At the DFT-r2SCAN level, Ba8MgSc3Nb4O24 (Pm-3m) shows a mean atomic volume of 13.9 Å3/atom. At the DFT-r2SCAN level, CsRh4Al2Si2 (P4/mmm) shows a mean atomic volume of 19.3 Å3/atom. According to DFT-r2SCAN, Al2WO6 (P42/mnm) has a mean atomic volume of 9.6 Å3/atom. According to r²SCAN+rVV10, Cs2Hf4Ta2N9 (C2/m) has a ρ_calc of 9.29 g/cm^3, an energy relative to the most stable decomposition products of 93 meV atom⁻¹, a cohesive energy of the solid of 6.68 eV per atom and an electronic density of states at the Fermi level N(E_F) of 0.27 per eV per atom.